DFT results

MoSi2 (I4/mmm), O trapped at a vacancy of Si, O next to 2 Si and 1 Mo by RPBE on rescaled r2SCAN geometries (remark: not checked against measurements) -> ZPE-uncorrected E_bind(O_i–vacancy) with attraction taken as positive 1.96 eV, trapping energy of interstitial oxygen at the vacancy (positive if trapping is favourable, including r2SCAN zero-point energy) 1.99 eV
NbN (P-6m2, hexagonal), bound O–vacancy pair, with the vacancy on the Nb site,, O next to 2 Nb and 4 N by PBEsol on rescaled r2SCAN geometries (remark: not checked against measurements) -> ZPE-uncorrected E_bind(O_i–vacancy) with attraction taken as positive 1.06 eV, trapping energy of interstitial oxygen at the vacancy (positive if trapping is favourable, including r2SCAN zero-point energy) 1.09 eV